- NiRh2Te4 (C2/m, monoclinic): PBEsol+DMFT at 600 K with a fixed double counting, paramagnetic paramagnet's gap by DMFT 0.0 eV, mass enhancement by DMFT 1.34, electronic heat capacity coefficient γ by DMFT, per formula unit 10.7 mJ/(mol K²), largest instantaneous local moment along one axis by DMFT 1.14 μB, paramagnet's largest lasting local moment along one axis by DMFT 0.21 μB
- Ti5TaCo4 (P4/mmm, tetragonal): PBEsol+DMFT at 600 K with a fixed double counting, paramagnetic paramagnet's gap by DMFT 0.0 eV, mass enhancement by DMFT 1.56, electronic heat capacity coefficient γ by DMFT, per formula unit 44.4 mJ/(mol K²), largest instantaneous local moment along one axis by DMFT 1.63 μB, lasting local moment by DMFT 0.50 μB
- MnZn2Ga (P4/mmm, tetragonal), double counting: following, bands: r2scan, kelvin: 600: r2SCAN+DMFT at 600 K, paramagnetic paramagnet's gap by DMFT 0.0 eV, paramagnet's largest lasting local moment along one axis by DMFT 3.02 μB, largest instantaneous local moment along one axis by DMFT 3.32 μB
- FeCo (Fd-3m, cubic): r2SCAN+DMFT at 600 K with a fixed double counting, paramagnetic paramagnet's gap by DMFT 0.0 eV, largest instantaneous local moment along one axis by DMFT 2.43 μB, paramagnet's largest lasting local moment along one axis by DMFT 1.95 μB; vs experiment: FeCo (phase not stated): band gap 0 eV (metallic, no gap)
- MnB4 (Pnnm): PBEsol+DMFT at 600 K with a fixed double counting, paramagnetic paramagnet's gap by DMFT 0.0 eV, mass enhancement by DMFT 1.94, electronic heat capacity coefficient γ by DMFT, per formula unit 9.6 mJ/(mol K²), instantaneous local moment by DMFT 1.803 μB, lasting local moment by DMFT 0.46 μB
- Ca4Ni2RhC5 (C2/m, monoclinic): PBEsol+DMFT at 600 K with a fixed double counting, paramagnetic paramagnet's gap by DMFT 0.0 eV, mass enhancement by DMFT 1.10, electronic heat capacity coefficient γ by DMFT, per formula unit 8.2 mJ/(mol K²), largest instantaneous local moment along one axis by DMFT 1.16 μB, paramagnet's largest lasting local moment along one axis by DMFT 0.00 μB
- BaNiN (Pnma): PBEsol+DMFT at 600 K with a fixed double counting, paramagnetic paramagnet's gap by DMFT 0.0 eV, mass enhancement by DMFT 1.71, electronic heat capacity coefficient γ by DMFT, per formula unit 8.6 mJ/(mol K²), largest instantaneous local moment along one axis by DMFT 1.09 μB, paramagnet's largest lasting local moment along one axis by DMFT 0.27 μB
- Co3Ni (Pm-3m), double counting: fixed, bands: pbesol, kelvin: 600: PBEsol+DMFT at 600 K with a fixed double counting, paramagnetic paramagnet's gap by DMFT 0.0 eV, mass enhancement by DMFT 2.34, electronic heat capacity coefficient γ by DMFT, per formula unit 72.9 mJ/(mol K²), paramagnet's largest lasting local moment along one axis by DMFT 0.88 μB, largest instantaneous local moment along one axis by DMFT 1.64 μB
- MnFe4Ga (P-1): PBEsol+DMFT at 600 K with a fixed double counting, paramagnetic paramagnet's gap by DMFT 0.0 eV, largest instantaneous local moment along one axis by DMFT 3.32 μB, lasting local moment by DMFT 3.00 μB
- cubic BaNbO3, u: 3.6, j: 0.48, double counting: following, bands: pbesol, kelvin: 600: PBEsol+DMFT at 600 K with U = 3.6 eV and J = 0.48 eV, paramagnetic paramagnet's gap by DMFT 0.0 eV, mass enhancement by DMFT 1.27, electronic heat capacity coefficient γ by DMFT, per formula unit 4.5 mJ/(mol K²), paramagnet's largest lasting local moment along one axis by DMFT 0.18 μB, largest instantaneous local moment along one axis by DMFT 1.49 μB
- Heusler Co2FeSn: PBEsol+DMFT at 600 K with a fixed double counting, paramagnetic paramagnet's gap by DMFT 0.0 eV, largest instantaneous local moment along one axis by DMFT 2.81 μB, paramagnet's largest lasting local moment along one axis by DMFT 2.64 μB
- HfWTc2 (Fm-3m, cubic): r2SCAN+DMFT at 600 K with a fixed double counting, paramagnetic paramagnet's gap by DMFT 0.0 eV, mass enhancement by DMFT 1.05, instantaneous local moment by DMFT 1.613 μB, lasting local moment by DMFT 0.00 μB